DFT results

We ran r2SCAN + T-matrix and Boltzmann transport on a germanium dopant on a carbon site (Ge_C) in 4H-SiC (4H, hex. C site, net charge +1, 1 unpaired spin, 1E+20 defects/cc, excl. free-carrier scattering, orientation avg.) (remark: this method missed its lab check on dopants that give free carriers; the defect's scattering is probably a little low; leaves out scattering by the defect's spin or reorientation; rough, as its electronic state depends on the k-points) and found that its lattice thermal conductivity at 300 K (with only the defect's force-constant change) is 199 W/(m K).